First-principles data

α-cristobalite SiO2(101) with 4.9 single silanols per nm², band of the Si-O stretch of OH bonded to Ga and Si (one mode per cell) at the reacting site before the step Ga-O-H* + HfCl4 → Ga-O-HfCl3* + HCl (earlier: GaMe3 binds at O-H and loses Me as CH4, then H2O replaces the grafted group's Me with OH, releasing CH4 (twice)), 1.6 nm² cell
functional: PBEsol
remark: not checked against measurements; another conformer than in r2SCAN+rVV10; rough, from few k-points
IIR per cell (in-plane, x + y): 430 km/mol